{"compound": "C1 Mo2 Si2 Y1", "space_group": "P4/mmm, no. 123", "system": "substitutional Ge impurity at the Si site, 1 in 16", "method": "r2SCAN meta-GGA", "energy of substitution [eV]": 0.3}
{"compound": "6H-silicon carbide", "space_group": "P63mc, no. 186", "system": "substitutional O impurity at the C site (site 3 of 3), 1 in 24", "method": "SCAN+rVV10", "remark": "doubtful: it includes the strain energy of another functional's geometry", "energy of substitution [eV]": -0.5}
{"compound": "ScZn2Ga2", "space_group": "I4/mmm", "system": "Si substituting for Ga, 1 in 10", "method": "r2SCAN meta-GGA", "energy of substitution [eV]": 0.2}
{"compound": "chalcopyrite copper gallium telluride", "system": "substitutional Pb impurity at the Ga site, 1 in 8", "method": "PET-MAD-S 1.6+D3(BJ) (machine-learned potential)", "energy of substitution [eV]": 1.2}
{"compound": "BaMg6Sn2", "space_group": "P4/mmm", "system": "Li substituting for Mg (14-fold site), 1 in 24", "method": "GGA-PBEsol", "energy of substitution [eV]": -0.2}
{"compound": "5H-CaAlSi", "system": "substitutional Ge impurity at the Si site (site 3 of 3), 1 in 20", "method": "HSE06 hybrid DFT", "energy of substitution [eV]": -0.3}
{"compound": "FeN2 (iron dinitride)", "space_group": "Pnnm, no. 58", "system": "substitutional Zn impurity at the Fe site, 1 in 8", "method": "PET-OMat-S (machine-learned potential)", "energy of substitution [eV]": 1.2}
{"compound": "Pt2 Se3 Te1", "space_group": "C2/m, no. 12", "system": "substitutional Sb impurity at the Pt site (next to 5 Se and 1 Te), 1 in 12", "method": "MACE-MPA-0 (machine-learned potential)", "remark": "doubtful: it includes the strain energy of another functional's geometry", "energy of substitution [eV]": 0.7}
{"compound": "Cu6 Ga1 Zn1", "space_group": "P-6m2, no. 187", "system": "substitutional Pd impurity at the Cu site (site 1 of 2), 1 in 18", "method": "r2SCAN+SOC", "energy of substitution [eV]": -0.7}
{"compound": "Cd3 S4 Sn1", "space_group": "P4/mmm, no. 123", "system": "substitutional Se impurity at the S site (next to 5 Cd and 1 Sn), 1 in 16", "method": "optB88-vdW", "remark": "doubtful: it includes the strain energy of another functional's geometry", "energy of substitution [eV]": 0.3}
{"compound": "SrYZn2Ga2", "space_group": "C2/m", "system": "La substituting for Sr, 1 in 4", "method": "r2SCAN meta-GGA", "energy of substitution [eV]": -0.3}
{"compound": "C4 Hf1 Si1 Ti2", "space_group": "P3m1, no. 156", "system": "substitutional In impurity at the Ti site (site 1 of 2), 1 in 8", "method": "TM", "remark": "doubtful: it includes the strain energy of another functional's geometry", "energy of substitution [eV]": 3.6}
{"compound": "Ga1 Mg1 Pd2", "space_group": "P4/mmm, no. 123", "system": "substitutional Cd impurity at the Ga site, 1 in 8", "method": "DFT-LDA", "remark": "doubtful: it includes the strain energy of another functional's geometry", "energy of substitution [eV]": 0.4}
{"compound": "MoP (molybdenum phosphide)", "space_group": "P3m1, no. 156", "system": "substitutional Mg impurity at the Mo site, 1 in 18", "method": "PET-MAD-S 1.6 (machine-learned potential)", "energy of substitution [eV]": 1.1}
{"compound": "Ge1 Mg3 Pt12", "space_group": "P4/mmm, no. 123", "system": "substitutional Cu impurity at the Mg site (site 1 of 2), 1 in 6", "method": "GGA-PBEsol", "energy of substitution [eV]": 2.0}
{"compound": "SrZn5", "space_group": "P6/mmm", "system": "In substituting for Zn (6-fold site), 1 in 30", "method": "r2SCAN+SOC", "energy of substitution [eV]": 0.2}
{"compound": "AgIn3P2Se2", "space_group": "P-4m2", "system": "Pb substituting for In (next to 4 P), 1 in 12", "method": "r2SCAN+rVV10", "energy of substitution [eV]": 1.6}
{"compound": "As2 Ba1 O8 Ti1", "space_group": "P-3, no. 147", "system": "substitutional N impurity at the O site (4-fold site), 1 in 24", "method": "GGA-PBEsol", "energy of substitution [eV]": 5.1}
{"compound": "As4 Ga1 In3", "space_group": "Pmm2, no. 25", "system": "substitutional Al impurity at the In site (site 2 of 2), 1 in 12", "method": "HSE06 hybrid DFT", "energy of substitution [eV]": -0.5}
{"compound": "Ag3 Cu2 In1 Sn2", "space_group": "Pm, no. 6", "system": "substitutional Au impurity at the Ag site (next to 2 Ag, 4 Cu, 2 In and 3 Sn), 1 in 12", "method": "r2SCAN meta-GGA", "energy of substitution [eV]": -0.5}
{"compound": "Ge2 O8 Sc1 Ta1", "space_group": "I-4m2, no. 119", "system": "substitutional N impurity at the O site (site 1 of 2), 1 in 32", "method": "r2SCAN meta-GGA", "energy of substitution [eV]": 4.9}
{"compound": "Pt1 Se2 Te2 Zr1", "space_group": "P3m1, no. 156", "system": "substitutional As impurity at the Se site (next to 3 Zr), 1 in 8", "method": "rVV10", "energy of substitution [eV]": 1.2}
{"compound": "fcc iridium", "space_group": "Fm-3m, no. 225", "system": "substitutional Mo atom, 1 in 27", "method": "r2SCAN+SOC", "energy of substitution [eV]": -1.6}
{"compound": "Zr3Ta3Al2C4", "space_group": "P3m1", "system": "Ge substituting for Al (next to 6 Al, 3 Ta and 3 Zr), 1 in 6", "method": "r2SCAN+SOC", "energy of substitution [eV]": -0.3}
{"compound": "Al1 Ga4 N5", "space_group": "Imm2, no. 44", "system": "substitutional As impurity at the N site (next to 4 Ga), 1 in 25", "method": "HSE06 hybrid DFT", "remark": "doubtful: it includes the strain energy of another functional's geometry", "energy of substitution [eV]": 3.1}
{"compound": "NaBe4As3", "space_group": "P4/mmm", "system": "Hg substituting for Na, 1 in 8", "method": "GGA-PBEsol", "energy of substitution [eV]": 1.8}
{"compound": "SnGe2", "space_group": "I41/amd", "system": "In substituting for Sn, 1 in 10", "method": "r2SCAN+rVV10", "energy of substitution [eV]": 0.3}
{"compound": "Ga7 In1 Se5 Te3", "space_group": "P3m1, no. 156", "system": "substitutional Sn impurity at the Ga site (site 3 of 7), 1 in 21", "method": "rVV10", "energy of substitution [eV]": 1.0}
{"compound": "Ti3Rh2In3", "space_group": "P-62m", "system": "Ta substituting for Ti, 1 in 9", "method": "GGA-PBEsol", "energy of substitution [eV]": 0.9}
{"compound": "Bi3SbSe3Te3", "space_group": "Cm", "system": "Hf substituting for Bi (site 2 of 3), 1 in 9", "method": "optPBE-vdW", "energy of substitution [eV]": -1.6}
{"compound": "Hf1 S6 Zr2", "space_group": "R-3, no. 148", "system": "substitutional Nb impurity at the Hf site, 1 in 4", "method": "DFT-LDA", "remark": "doubtful: it includes the strain energy of another functional's geometry", "energy of substitution [eV]": 2.0}
{"compound": "half-Heusler TiPtGe", "system": "substitutional Y impurity at the Pt site, 1 in 8", "method": "TM", "remark": "doubtful: it includes the strain energy of another functional's geometry", "energy of substitution [eV]": 5.9}